formula & method & remark & density [g/cm³] & Young's modulus [GPa] & mean coordination of the cations & mean bond length [Å] & formation energy [eV/atom] \\
\hline
a-(SiO$_2$)$_{0.883}$(Al$_2$O$_3$)$_{0.073}$(P$_2$O$_5$)$_{0.045}$ & r2SCAN+rVV10 & a learned potential made the glass & 2.331 & 71.6 & 4.00 & 1.629 & -2.93 \\
a-(SiO$_2$)$_{0.582}$(B$_2$O$_3$)$_{0.241}$(Na$_2$O)$_{0.177}$ & r2SCAN+rVV10 & a learned potential made the glass & 2.269 & 46.4 & 4.04 & 1.816 & -2.70 \\